DFT results

With DFT-PBEsol, we obtain for a neutral P vacancy defect (Vac_{P}) in Li2O6PTa (space group R3) (40-atom simulation cell) a mean outward shift of the defect site's first shell of neighbours of 0.133 Å and a largest shift of a host atom of 1.188 Å.

Calculations on a neutral N vacancy defect (Vac_{N}) (site 2 of 4) in GeN4Si2 (space group P2_1/m) (28-atom simulation cell) with DFT (LDA) yield a mean outward shift of the defect site's first shell of neighbours of -0.113 Å and a largest shift of a host atom of 0.338 Å.